r2SCAN+rVV10 gives 1L MoS2 on a Ti(0001) electrode (remark: the sheet didn't stay whole) a rigid work of separation of 2.45 J m⁻², an interfacial spacing of 2.09 Å, a work function Φ of the contact of 4.66 eV and a vacuum level change (sheet-covered minus bare surface) of 0.290 eV.
r2SCAN+rVV10 predicts that 1L WS2 on a Zr(10-10) electrode has a rigid work of separation of 1.83 J m⁻², an interfacial spacing of 2.09 Å, a work function Φ of the contact of 3.98 eV and a vacuum level change (sheet-covered minus bare surface) of 0.517 eV.